Simulation summary

We ran r2SCAN meta-GGA on orthorhombic V<sub>5</sub>P<sub>6</sub> (space group Cmmm) and found that its DOS near E<sub>F</sub> (about ±0.4 eV) is 0.503 states/eV per atom, its spin polarisation of the electronic states near the Fermi level is -1.11 % and its largest single-site spin moment (m<sub>max</sub>) is 1.642 μB.

We ran DFT-LDA on trigonal PtCo<sub>6</sub>Ge<sub>4</sub> (space group P3m1) (+3% equibiaxial strain in (0001)) and found that its DOS near E<sub>F</sub> (about ±0.4 eV) is 1.193 states/eV per atom, its spin polarisation of the electronic states near the Fermi level is -32.90 % and its largest single-site spin moment (m<sub>max</sub>) is 1.292 μB.

We ran HISS on monoclinic Co<sub>8</sub>AgNiPt<sub>2</sub> (space group P2/m) (uniaxially strained by +2% along [010]) and found that its DOS near E<sub>F</sub> (about ±0.4 eV) is 0.247 states/eV per atom, its spin polarisation of the electronic states near the Fermi level is -30.52 % and its largest single-site spin moment (m<sub>max</sub>) is 2.413 μB.

We ran HSE12s on tetragonal Ga<sub>2</sub>Mn<sub>5</sub>Ge (space group I-4m2) (-1% equibiaxial strain in (001)) (remark: not the ground state) and found that its DOS near E<sub>F</sub> (about ±0.4 eV) is 0.373 states/eV per atom and its largest single-site spin moment (m<sub>max</sub>) is 4.187 μB.